{"compound": "ordered Zn0.25Cd0.75S", "space_group": "Amm2", "system": "Ima2 atomic arrangement", "method": "Stillinger-Weber (force field)", "relative energy vs. P-43m ordering [meV per atom]": 2.823}
{"compound": "ordered Al0.75In0.25P", "space_group": "Amm2", "system": "Imm2 atomic arrangement", "method": "AM05", "remark": "doubtful: it includes the strain energy of another functional's geometry", "relative energy vs. P-43m ordering [meV per atom]": 6.406}
{"compound": "NbAg3Se4", "space_group": "P-42m", "method": "PBEsol", "relative energy vs. P-43m ordering [meV per atom]": 92.02}
{"compound": "ordered Sn0.75Si0.25C", "space_group": "P-43m", "system": "P-42m atomic arrangement", "method": "vdW-DF-cx", "remark": "doubtful: it includes the strain energy of another functional's geometry", "relative energy vs. P-43m ordering [meV per atom]": 0.001}
{"compound": "ordered AlSb0.75P0.25", "space_group": "Amm2", "system": "Imm2 atomic arrangement", "method": "PBE", "remark": "doubtful: it includes the strain energy of another functional's geometry", "relative energy vs. P-43m ordering [meV per atom]": 9.067}